1. ZrTi2N3 (No. 71): MACE-MPA-0 (machine-learned potential) mean atomic volume 11 A^3/atom
2. Ti2CN (No. 123): DFT (LDA) electronic density of states near the Fermi level (within about 0.4 eV) 0.303 states/eV per atom
3. HfZrN2 (No. 123), (110) face, slab thickness = 4.6 Å: WC electronic density of states near the Fermi level (within about 0.2 eV) 0.494 states/eV per atom
4. AlGaO3 (No. 194): DFT (PBE) mean atomic volume 10 A^3/atom
5. Zn4SSe2Te (No. 156), (11-20) face, slab thickness = 8.2 Å: DFT (PBE) CBM depth below vacuum 3.7 eV
6. Sb2Te3 (No. 166), 2D sheet, N = 2 layers: DFT (LDA) ionization energy 4.7 eV
7. Sb2Se3 (No. 62), 2D sheet, N = 2 layers: PBE+D3(BJ) CBM depth below vacuum 4.2 eV [lab value: Sb2Se3 (Pnma): electron affinity = 4.15 eV]
8. Hf2ZrSSe5 (No. 8), 2D sheet, N = 2 layers: DFT (LDA) (remark: doubtful) CBM depth below vacuum 5.3 eV
9. ZrO2 (No. 137), (100) face, slab thickness = 9.1 Å: hybrid DFT (HSE06) calculated direct band gap 4.529 eV [lab value: ZrO2 (tetragonal, P42/nmc): smallest direct gap = 5.87 eV (film, nanostructure, 5 nm layers in Al2O3 nanolaminate, Al2O3 absorption subtracted, optical transmission and reflection)]
10. GaAlNAs (Pmm2), Si substituting for Ga, 12.5% Si: DFT (PBE) a 3.567 Å, b 3.738 Å, lattice parameter c 4.998 Å, ⟨d⟩ from the doped site to its 2 NNs 1.790 Å, relative change in volume per atom 0.463 %
11. MoN (No. 38), W incorporated on the Mo sublattice (W(Mo)), 25% W-doped, under -3% (10-10) epitaxial strain: DFT (LDA) electronic density of states near the Fermi level (within about 0.4 eV) 0.510 states/eV per atom
12. In6Se5S (No. 8), 2D sheet, N = 2 layers: HSE06@PBE calculated band gap E_g 1.7 eV